Calculated properties

We ran scalar-relativistic r2SCAN on a two-atom system of uncharged Mg and Te in free space (lowest unrestricted SCF solution located) and found that its expectation value of S² (0.6 Å apart) is 0.25, its expectation value of S² (0.7 Å apart) is 0.00, its expectation value of S² (0.8 Å apart) is 0.00, its expectation value of S² (0.9 Å apart) is 0.00, its expectation value of S² (1 Å apart) is 0.00 and its expectation value of S² (1.1 Å apart) is 0.00. When Mg in place of one Cu atom 1.0 Å below the Al-terminated θ-CuAl2(001) surface is calculated with BEEF-vdW on rescaled rev-vdW-DF2 geometries (remark: the same calculation in rev-vdW-DF2 missed its lab check on pure metals), the substitution energy (Mg taken from solid Mg, Cu returned to solid Cu) is 1.02 eV and the segregation energy (from the like site 3.5 Å deep, negative if this site is favored) is -0.59 eV. We ran transition-state theory on optB88-vdW//r2SCAN+rVV10 on the reaction AlEt3 → AlEt2* + Et* (AlEt3 = triethylaluminium) at a full inhibitor layer of (dimethylamino)trimethylsilane (bound by SiMe3(NMe2) → SiC5H14N* + ½ H2; 2.0 per nm²) on clean Mo(110) (in-plane cell area 1.54 nm², pressure of the gas 10 Pa) (remark: not checked against measurements; the inhibitors move aside, over an unknown barrier; with estimated vibrations) and found that its log10 of the net rate per site in s⁻¹, ignoring competing reactions (150 °C) is 4.4, its log10 of the net rate per site in s⁻¹, ignoring competing reactions (250 °C) is 1.6 and its log10 of the net rate per site in s⁻¹, ignoring competing reactions (350 °C) is -1.1. We ran binary-encounter-Bethe (BEB) theory on Hartree-Fock orbitals with an ωB97M-V threshold on gaseous MoF3Cl2 (name: dichlorotrifluoromolybdenum) (remark: not checked against measurements; its ionization threshold is unsure; Hartree-Fock's electronic state may differ from DFT's) and found that its peak total electron-impact ionization cross section is 11.8 Å² and its electron energy at the peak of the ionization cross section is 93 eV. When a surface Co atom (bonded to 9 Co, and to C of the adsorbate; level with the adsorbate-free surface's top heavy atom) beside reacted thiophene (rearranged) on clean Co(0001) (adsorbate coverage of 1.19 per nm²) is calculated with RPBE ΔSCF on r2SCAN+rVV10 geometries (remark: its lab check passed, but had no case like this; its calibration, in a metal, may not carry over; other products may be lower; about the mean of a spin-split line), the core-level Co 2p3/2 binding energy (from the Fermi level, calibrated to one measured line) is 778.26 eV. When Ag_Si in α-quartz SiO2 [#154] (charge -2, spin 1/2, about C2 symmetry, nucleus: O with 2 Si at 1.59 to 1.64 Å, 4.67 Å from the atom with the most spin, mean of 2 alike) is calculated with PBEsol on HSE06 geometries, the isotropic ¹⁷O hyperfine coupling a is -5.05 MHz, the axial ¹⁷O hyperfine coupling b (A∥ = a + 2b) is -0.78 MHz, the quadrupole coupling eQVzz/h of ¹⁷O is -5.01 MHz and the net spin on the atom (in its Voronoi cell) is 0.005 electrons. When the solution-phase equilibrium C6H4O2²⁻ + [Cd(H2O)7]²⁺ ⇌ [Cd(C6H4O2)(H2O)3]⁰ + 4 H2O (solvent: water) (ligand, in any protonation state: catecholate) is calculated with ωB97M-V/SMD//B3LYP-D4 with 12 explicit outer waters (remark: this method missed its lab check; the method's mean absolute error on like measurements is 1.8 log units), the log10 of the binding constant at 25 °C is 10.5 and the standard Gibbs energy of reaction at 25 °C is -60.0 kJ/mol. When fcc iridium(111) electrodes sandwiching roughly 20 Å of melt-quenched TaN (lowest in energy of 3 small cells sampled, bottom-to-top listing, close-packed rows in parallel, both electrodes aligned) is calculated with GGA-PBEsol (remark: the same calculation in r2SCAN missed its lab check; a learned potential made the glass), the rigid work of separation (at the weakest rigid cut) is 4.27 J/m², the relaxed work of separation (at the weakest rigid cut) is 4.02 J/m², the rigid work of separation (between the lower Ir and the TaN) is 6.20 J/m² and the rigid work of separation (between the TaN and the upper Ir) is 6.27 J/m². We ran LAK with a full core hole on r2SCAN geometries on an O atom (neighbours Zn at 1.91 Å (which has 4 O), Zn at 1.96 Å (4 O), Zn at 1.97 Å (4 O), Zn at 2.09 Å (5 O)) in a-In–Ga–Zn–O with cation ratio In:Ga:Zn = 1:3:6 (undefected host, quenched structure no. 4, broadening width 1 eV, energies corrected to reproduce the experimental peak in ZnO) (remark: not checked against measurements; a learned potential made the glass) and found that its peak cross-section of the O K-edge absorption (1st of 2 peaks) is 1.11 Mb and its peak cross-section of the O K-edge absorption (2nd of 2 peaks) is 0.49 Mb. We ran HSE06 hybrid DFT on the V_N-H_i associate in h-BN (at the measured lattice, charge -1, spin 1/2, about Cs symmetry, nucleus: B with 1 H at 1.17 Å and 2 N at 1.43 Å, 2.64 Å from the atom with the most spin) (remark: in a test radical the isotropic part was over 25% off the all-electron value) and found that its principal ¹¹B hyperfine value (smallest in size) is 22.5 MHz, its principal ¹¹B hyperfine value (middle in size) is 23.0 MHz, its principal ¹¹B hyperfine value (largest in size) is 30.5 MHz and its core-polarization part of the isotropic ¹¹B hyperfine coupling is -2.13 MHz. When the gas-phase dissociative ionization e⁻ + Ga(iPr)2 → Ga(iPr)⁺ + iPr + 2 e⁻ is calculated with CCSD(T)//ωB97X-D3(BJ) (remark: not checked against measurements), the thermochemical threshold energy at 0 K is 8.27 eV. We ran PBEsol ΔSCF on r2SCAN geometries on the N_As-Si_As associate in zinc-blende GaAs [#216] (charge -1, atom: Ga with 1 N at 2.10 Å, 1 Si at 2.42 Å and 2 As at 2.54 Å, 2.1 Å from the defect) (remark: such values missed their lab check, which had only other elements; one k-point can split like atoms by about 0.3 eV) and found that its core-level Ga 2p binding-energy shift (relative to the perfect crystal) is -0.28 eV. When dissociative ionization of gaseous MoF3Cl into MoF3 + Cl⁺ + 2 e⁻ by electron impact is calculated with r2SCAN-D4//ωB97X-D3(BJ) (remark: not checked against measurements), the thermochemical threshold energy at 0 K is 16.55 eV. When an O atom (neighbours Ga at 1.81 Å (which has 4 O), Ga at 1.87 Å (4 O), Zn at 1.95 Å (4 O)) in amorphous In-Ga-Zn oxide (In:Ga:Zn = 4:1:1) (defect-free, quenched sample 2) is calculated with HSE06 ΔSCF on r2SCAN geometries (remark: not checked against measurements; a learned potential made the glass), the core-level O 1s binding-energy shift (relative to its element's mean in the defect-free film) is 0.65 eV. When the reaction Al(CO)* + 3 F* → Al vacancy + AlF3(CO)(g) at a top Al atom (originally bonded to 4 F and 2 O) on AlOF (amorphous) (with surface reconstruction, 1.39 nm² surface cell) is calculated with r2SCAN+rVV10 (remark: not checked against measurements; a state may be metastable; one site of one small amorphous model), the desorption energy of the etch product is 4.89 eV. When an O atom (neighbours Ga at 1.84 Å (which has 3 O), Zn at 1.93 Å (4 O), In at 2.10 Å (6 O); 3.04 Å from the defect) at an O vacancy (charge +1; the missing O was bonded to 2 Ga and 1 Zn; nearest metals Ga at 1.6 Å, Zn at 1.7 Å, Ga at 2.1 Å, Zn at 3.6 Å and Zn at 3.6 Å) in amorphous InGaZnO4 (cooled at 3 K/ps) is calculated with LAK on r2SCAN geometries (remark: not checked against measurements; a learned potential made the glass; this form is never the stable one in HSE06), the isotropic ¹⁷O hyperfine coupling is -42.6 MHz, the principal ¹⁷O hyperfine value (smallest in size) is -31.4 MHz, the principal ¹⁷O hyperfine value (middle in size) is -31.7 MHz and the principal ¹⁷O hyperfine value (largest in size) is -64.7 MHz. We ran a collision-limit estimate on ωB97M-V//PBE0-D3(BJ) with Lindemann falloff on the gas-phase reaction Co(Me-amd)2 → Co(Me-amd) + Me-amd (Me-amd: N,N'-dimethylacetamidinate) (remark: not checked against measurements; a ground state's spin is unsure) and found that its log10 of an upper bound on the rate constant in s⁻¹ (300 °C, in 100 Pa of N2) is -16.6. When a Si atom (bonded to 3 Si at 2.35 to 2.40 Å; 2.2 Å from the defect's centre; 4.6 Å into the Si from the interface) at a Si vacancy (charge -1; spin moment 1 μB; 4.8 Å into the Si from the interface) in a stack of SiO2/Si(110) stack is calculated with r2SCAN ΔSCF on HSE06 geometries (remark: atoms' shifts narrowly missed their lab check; one small model of the interface; the mean of any spin-split line; includes a move of the unpaired electrons, which photoemission may not show; the frozen core made Si's shifts 12% too large in test molecules), the core-level Si 2p binding-energy shift (relative to the mean line inside the Si without the defect) is -0.92 eV. We ran RPBE//r2SCAN+rVV10 on originally bare cubic-phase TaN(100) in which 5.2 N per nm² were replaced by 3 Cl apiece (in-plane supercell area: 0.77 nm2) (remark: a rebuilt layer, which a real surface needn't reach; r2SCAN+rVV10's magnetism here may be an artefact; the slab may be too thin; the starting surface has a lower form) and found that its work function is 4.07 eV and its change in work function from the unmodified surface is 1.12 eV. We ran r2SCAN meta-GGA on wurtzite-type AlN with scandium substituted on 8.33% of the cation sites ((0001) film, biaxial strain ε = +2%, one quasi-random cation arrangement in an Al44Sc4N48 cell) (remark: not checked against measurements) and found that its lattice constant a is 3.208 Å and its lattice constant c is 4.922 Å. When the gas-phase oxidative addition Pt(acac)2 + Si2H6 → Pt(SiH3)2(acac)2 (acac: acetylacetonate) is calculated with r2SCAN-D4//ωB97X-D3(BJ) (remark: the same calculation in ωB97M-V missed its lab check on activation energies), the activation enthalpy at 298 K (from separated reactants, singlet path) is 91.2 kJ/mol. When B_i in diamond cubic Si (net spin moment: 1 μB for charge 0, 0 μB for charge -1) is calculated with r2SCAN + one-dimensional multiphonon theory with HSE06 coupling (remark: one charge is never the lowest (negative U); from an extrapolated curve; other routes probably dominate; such values missed their lab check badly, and real capture can be far faster), the direct multiphonon capture cross-section at 300 K (hole capture at charge -1) is 1.2e-16 cm². We ran GGA-PBEsol on a rutile cell of 8 TiO2 formula units with 1 Ti replaced with Sc and 1 Li inserted interstitially (most stable of the configurations tested, unstressed P1 structure, axes as in ideal rutile with a ≤ b) (remark: the same calculation in PBEsol on the r2SCAN+rVV10 structure missed its lab check) and found that its optical permittivity along a is 6.18, its optical permittivity along b is 6.40 and its optical permittivity along c is 7.52. When decomposition of adsorbed SiH2N(CH3)2 to adsorbed N(CH3)2 and adsorbed SiH2 on the W(110) surface is calculated with optB88-vdW//rev-vdW-DF2 (remark: not checked against measurements), the reaction energy (each species adsorbed separately) is -0.25 eV. We ran r2SCAN on r2SCAN+rVV10 geometries on the reaction Si-O + HF → Si-F + H-O of one molecule with one Si-O bond in Si2N2O in the amorphous state (scission of one 1.63 Å bond chosen for its low-lying transition state, with 3 O and 1 N around the attacked silicon and 2 Si subtending 122° at the leaving oxygen) (remark: the same calculation in r2SCAN+rVV10 missed its lab check on reaction energies; a learned potential made the glass; the attacked bond doesn't fully break) and found that its reaction energy (from the free gas and the empty glass, negative if favourable) is -0.58 eV. When wurtzite Al0.75Sc0.25N with Mg on 6.25% of the cation sites and compensating vacancies on 2.08% of the N sites (fully relaxed, single Al33Sc12Mg3N47 SQS) is calculated with DFT-LDA (remark: not checked against measurements), the lattice constant a is 3.230 Å and the lattice constant c is 4.929 Å. We ran transition-state theory on r2SCAN+rVV10 on the reaction MoCl5 → MoCl4* + Cl* (dissociative adsorption) on clean Cu(110) (1.08 nm² simulation cell) (remark: this method missed its lab check on barriers) and found that its log10 of the rate constant of crossing the barrier in s⁻¹ (from the adsorbed state, 100 °C) is 9.0, its log10 of the rate constant of crossing the barrier in s⁻¹ (from the adsorbed state, 200 °C) is 9.9, its log10 of the rate constant of crossing the barrier in s⁻¹ (from the adsorbed state, 300 °C) is 10.4 and its log10 of the rate constant of crossing the barrier in s⁻¹ (from the adsorbed state, 400 °C) is 10.8. We ran PBEsol + transition-state theory with r2SCAN vibrations on Ni_i in Ni5Al3 [#65] (a < b setting) (remark: the same calculation in r2SCAN missed its lab check on diffusion in compounds) and found that its log10 of the defect's own diffusion coefficient in cm²/s at 300 °C (along b) is -5.8. When interstitial H in amorphous In-Ga-Zn oxide (In:Ga:Zn = 1:3:2) (32 sampled sites that can trap electrons, Fermi level at the conduction band minimum) is calculated with HISS (remark: a learned potential made the glass), the share of sites whose stable charge is +1 is 75 % and the share of sites whose stable charge is -1 is 25 %. We ran ωB97M-V/SMD//B3LYP-D4 on the aqueous Si(OH)3-SnH3 + HF2⁻ reaction (Si–Sn cleavage, SiGeSn cluster model) (3 extra explicit H2O, [etchant] = 1 M, associative pathway) (remark: this method missed its lab check; in ωB97M-V/SMD it lies below a neighboring minimum, so is no barrier from that side) and found that its Gibbs energy of the second transition state relative to the separated reactants (Si-Sn breaks, 25 °C) is 21.1 kJ/mol. We ran LAK on r2SCAN geometries on an O atom (neighbours Ga at 1.83 Å (which has 4 O), Zn at 1.96 Å (3 O), In at 2.08 Å (6 O); 3.22 Å from the defect) at an O vacancy (charge +1; the missing O was bonded to 1 In, 1 Ga and 2 Zn; nearest metals Zn at 1.9 Å, Zn at 1.9 Å, Ga at 2.0 Å, In at 2.4 Å and In at 3.3 Å) in a-In–Ga–Zn–O with cation ratio In:Ga:Zn = 2:3:1 (remark: not checked against measurements; a learned potential made the glass; the structure isn't a minimum in HSE06; this form is never the stable one in HSE06) and found that its isotropic ¹⁷O hyperfine coupling is -58.2 MHz, its principal ¹⁷O hyperfine value (smallest in size) is -49.7 MHz, its principal ¹⁷O hyperfine value (middle in size) is -49.8 MHz and its principal ¹⁷O hyperfine value (largest in size) is -75.0 MHz. We ran optB88-vdW//rev-vdW-DF2 on the dissociation of SiI2N(C(CH3)(NCH3))(CH3)* into SiIN(C(CH3)(NCH3))(CH3)* and I* on Ni/Si-terminated NiSi(111) (remark: the same calculation in rev-vdW-DF2 missed its lab check) and found that its activation barrier from the adsorbed reactant is 0.16 eV.